tetragonal Mn₂Fe₅Ga (space group I4/mmm, tetragonal)
functional: PBEsol
cell volume per atom: 10.9 Å^3/atom

tetragonal Al₄MnPd₅ (space group P4/mmm, tetragonal)
functional: SevenNet-l3i5 (machine-learned potential)
remark: not the ground state; doubtful: it relaxed to a cell whose proportions differ from the given one's by over 8%
cell volume per atom: 14.7 Å^3/atom

tetragonal CaNb₂In₄ (space group I4/mmm, tetragonal)
functional: PET-OMat-S (machine-learned potential)
cell volume per atom: 22.7 Å^3/atom

rhombohedral COSe (space group R3m, rhombohedral)
functional: LDA
cell volume per atom: 19.8 Å^3/atom